First-principles data

1. monoclinic YInI6 [C2, monoclinic], two-dimensional crystal, layer count 1: r²SCAN+D3(BJ) cleaving energy 0.17 J m-2
2. rhombohedral TiTe2 [R-3m, rhombohedral], two-dimensional crystal, layer count 1: rVV10 cleaving energy 0.41 J m-2